Simulation summary

* SiO₂(101) surface (α-cristobalite) bearing 4.9 OH/nm² as single silanols, reaction O-Zr(NMe2)3* → O-ZrH(NMe2)2* + MeN=CH2 (β-hydride elimination; following O-H* + Zr(NMe2)4 → O-Zr(NMe2)3* + HNMe2; the grafted Zr is bonded to one O and one OH of the surface), 1.63 nm² cell: r²SCAN+rVV10 (remark: not checked against measurements) forward activation energy 1.65 eV, reverse activation energy from the adsorbed products 0.29 eV, E_a,overall incl. desorption (largest energy increase from any state to a later one) 2.41 eV
* low-density a-InGaZnO₄ model with ρ = 5.24 g·cm⁻³, H atom (of a hydroxyl; nearest O at 1.012 and 1.59 Å; its O has Ga at 1.93 Å (which has 3 O), In at 2.09 Å (5 O), In at 2.62 Å (6 O)) at interstitial H (charge -1; as a hydroxyl; nearest metals Ga at 2.5 Å, In at 2.6 Å, In at 2.8 Å, In at 2.8 Å and In at 3.1 Å): HSE06 on r²SCAN geometries (remark: such values missed their lab check, which had only other elements; a learned potential made the glass; metals trap two of the electrons, and in HSE06 such forms are almost never as stable as charge +1) ²H quadrupole coupling constant C_Q 0.168 MHz, electric-field-gradient (EFG) asymmetry η 0.13